Simulation summary

We ran CCSD(T)//ωB97X-D3(BJ) on the electron-impact fragmentation of CF2BrCF2Br gas into the cation CF2BrCF2⁺ and the atomic anion Br⁻ (parent molecule: 1,2-dibromotetrafluoroethane) (remark: not checked against measurements) and found that its minimum energy thermochemically required for the reaction at 0 K is 8.41 eV. When the gas-phase dissociative electron attachment e⁻ + ZnMe(OEt) → ZnMe⁻ + OEt is calculated with CCSD(T)//ωB97X-D3(BJ) (remark: not checked against measurements; a structure keeps a stray imaginary mode), the minimum energy thermochemically required for the reaction at 0 K is 3.07 eV.